Simulation summary

Within derived from a search for surface states (r²SCAN+rVV10), Cu2HgSiS4 (Pmn21) (remark: may differ on a face or cut of like energy) is found to have a surface-to-bulk band gap ratio (semilocal DFT) of 100 %.
Within derived from a search for surface states (r²SCAN), CdAlSbTe (R3m) is found to have a surface-to-bulk band gap ratio (semilocal DFT) of 100 %.
Within derived from a search for surface states (r²SCAN), Sc2Ti2O7 (C2/m) (remark: may differ on a face or cut of like energy) is found to have a surface-to-bulk band gap ratio (semilocal DFT) of 95 %.
chalcopyrite MgSiAs2 (I-42d) was studied in derived from a search for surface states (r²SCAN+rVV10) (remark: may differ on a face or cut of like energy), where its surface-to-bulk band gap ratio (semilocal DFT) equals 74 %.
Within derived from a search for surface states (r²SCAN+rVV10), YAg3Te3 (R-3) (remark: may differ on a face or cut of like energy; a learned potential puts a cut that couldn't be used 0.06 J/m² lower) is found to have a surface-to-bulk band gap ratio (semilocal DFT) of 100 %.
Within derived from a search for surface states (r²SCAN), fergusonite LaNbO4 (C2/c) is found to have a surface-to-bulk band gap ratio (semilocal DFT) of 99 %.
Within derived from a search for surface states (r²SCAN), AgZn2GaSe4 (I-42m) (remark: may differ on a face or cut of like energy) is found to have a surface-to-bulk band gap ratio (semilocal DFT) of 100 %.
Ag4CdGe2S7 (Cc) was studied in derived from a search for surface states (r²SCAN+rVV10) (remark: may differ on a face or cut of like energy; a learned potential puts a cut that couldn't be used 0.13 J/m² lower), where its surface-to-bulk band gap ratio (semilocal DFT) equals 0.00 %.